| Compound | Space group | System | Theory | Result |
|---|---|---|---|---|
| RhTi3W2 | P4/mmm, tetragonal | - | r²SCAN | cell volume per atom 15.5 Å³ per atom |
| Rh3Ti5 | Im-3m, cubic | neutral Rh-on-Ti antisite defect (next to 8 Ti), 32-atom supercell | GGA-PBEsol | D(E) averaged from about 0.4 eV below to about 0.4 eV above E_F 1.009 states/eV per atom |